formula  case  functional  remark  0/-1 trap level above the valence band edge of 4H-SiC [eV]
C on Si's site with added H near the interface of SiO2 on 4H-SiC(11-20)  2.3 Å into the 4H-SiC from interface 1  r²SCAN  one site in one model; the same calculation in HSE06 missed its lab check  2.36